| Compound | Space group | Method | Result |
|---|---|---|---|
| orthorhombic Cu2CoSiSe4 | No. 42 | PBEsol+DMFT | largest lasting moment of a d shell in the paramagnet 2.787 μB; largest instantaneous moment of a d shell 2.842 μB |
| hexagonal TaZnNi | No. 194 | PBEsol+DMFT | largest lasting moment of a d shell in the paramagnet 0.038 μB; largest instantaneous moment of a d shell 1.052 μB; mass enhancement of the quasiparticles 1.100 |